DFT results

V_Ga near the SiO2/(1-100)-oriented GaN interface (6.3 Å into the GaN from interface 1, at a site bonded to 4 N) was studied in HSE06 hybrid DFT (remark: one site in one model; a metastable level; the defect moves or rebonds away from this site; this method missed its lab check; includes rebonding), where its vertical transition level relative to the valence band maximum of GaN, q = +3 → +2 equals 2.00 eV, its relaxation energy after the vertical transition from charge +3 to +2 equals 1.09 eV, its vertical transition level relative to the valence band maximum of GaN, q = +2 → +3 equals -0.33 eV, its relaxation energy after the vertical transition from charge +2 to +3 equals 1.24 eV and its mass-weighted distortion ΔQ (+3/+2) equals 11.6 amu^½ Å.
an Al vacancy near the heterointerface of Al0.5Ga0.5N grown pseudomorphically on GaN(0001) (3.5 Å into the Al0.5Ga0.5N from interface 2, the N face, (000-1), of GaN against Al0.5Ga0.5N, at a site bonded to 4 N) was studied in HSE06 hybrid DFT (remark: one site in one model; a metastable level; the defect moves or rebonds away from this site; not converged with the cell's size; this method missed its lab check; includes rebonding), where its vertical transition level relative to the valence band maximum of GaN, q = +3 → +2 equals 2.01 eV, its relaxation energy after the vertical transition from charge +3 to +2 equals 1.09 eV, its vertical transition level relative to the valence band maximum of GaN, q = +2 → +3 equals -0.24 eV, its relaxation energy after the vertical transition from charge +2 to +3 equals 1.16 eV and its mass-weighted distortion ΔQ (+3/+2) equals 4.2 amu^½ Å.
V_Ga near the HfO2/(0001)-oriented GaN interface (1.6 Å into the GaN from interface 2, the N face, (000-1), of GaN against HfO2, at a site bonded to 4 N) was studied in HSE06 hybrid DFT (remark: one site in one model; includes a wider rearrangement of the stack; not converged with the cell's size; this method missed its lab check; includes rebonding), where its vertical transition level relative to the valence band maximum of GaN, q = +2 → +1 equals 2.52 eV, its relaxation energy after the vertical transition from charge +2 to +1 equals 1.09 eV, its vertical transition level relative to the valence band maximum of GaN, q = +1 → +2 equals 0.42 eV, its relaxation energy after the vertical transition from charge +1 to +2 equals 1.01 eV and its mass-weighted distortion ΔQ (+2/+1) equals 5.0 amu^½ Å.